Computed values

We ran r²SCAN on La5Pd2In19 [P4/mmm] and found that its La 5d orbital occupancy per atom is 2.5, its normalized first moment of the occupied La 5d projected density of states about EF is -2.22 eV, its La 4f orbital occupancy per atom is 0.1, its normalized first moment of the occupied La 4f projected density of states about EF is -1.18 eV, its Pd 4d orbital occupancy per atom is 9.3 and its normalized first moment of the occupied Pd 4d projected density of states about EF is -3.57 eV.
We ran r²SCAN on CuMg(SO4)2 [P21/c] and found that its energy separation to the next valence band of the same spin is 0.10 eV.
When RbCdRuBr6 [C2] is calculated with r²SCAN+rVV10, the E_form is -0.93 eV per atom.
When MgCdSe2 [P3m1] is calculated with r²SCAN+rVV10 shifted to the HSE06 gap, the n(E ⊥ c) at 589 nm is 2.73 and the refractive index nc at 589 nm is 2.92.
When Pd4Te3Se2 [C2/m] is calculated with r²SCAN, the electronic density of states N(EF) with SO coupling is 0.43 per eV per atom.
When Cs2CuCdBr5 [Cmc21] is calculated with r²SCAN+rVV10, the nearest-neighbour Cu–Br distance is 2.37 Å, the nearest-neighbour Cd–Br distance is 2.66 Å and the nearest-neighbour Cs–Br distance is 3.49 Å.
When RbCuMn2Cl7 [I-4m2] is calculated with r²SCAN+U, the E_form is -1.45 eV per atom.
When Sc4Pt2Al [R-3m] is calculated with r²SCAN, the Vzz at the Al nucleus is -0.55 ×10²¹ V/m², the aluminum electric field gradient (EFG) asymmetry parameter is 0.00, the unsigned quadrupole coupling constant (QCC) of Al is 1.96 MHz and the frequency of the uppermost Al NQR line is 0.589 MHz.